crystal	space group	case	method	remark	result
B₂AsP	P-4m2	superlattice period 1 + 1	mBJ	-	computed VBM–CBM gap 1.82 eV
Mn₂Co₄SiGe	P4/mmm	superlattice period 1 + 1	PBEsol	-	formation energy from the elements -0.38 eV per atom
K2FeRuO6	Fm-3m	1 + 1 superlattice	r2SCAN	doubtful	formation energy from the elements -1.39 eV per atom
Mg4La6GaSn	Cmmm	2 + 2 superlattice	PBEsol	-	average nearest-neighbor distance around Ga (CN = 12) 3.462 Å
sodium lithium scandium sulfide NaLiSc₂S₄	P3m1	superlattice period 3 + 3	revM11	-	strong-absorption onset (α = 10 μm⁻¹) 9.230 eV; reflectance R at λ = 589 nm 9.602 %; n(589 nm) 1.898; extinction coefficient κ (λ = 589 nm) 0.000; n(193 nm) 2.115; extinction coefficient κ (λ = 193 nm) 0.000
Ba-Zn-Bi compound BaZn₂Bi₂	I4/mmm	-	SG4	doubtful: it includes the strain energy of another functional's geometry	formation energy from the elements -0.39 eV per atom
TaMnO₂F₄	P4/mmm	superlattice period 1 + 1	r2SCAN	doubtful: two programs disagree under PBEsol	extinction coefficient κ (λ = 589 nm) 0.297
Hf4Os2Al3In3	P-3m1	2 + 2 superlattice	MS0	-	density of states within about 0.4 eV of the Fermi energy 0.620 states/eV per atom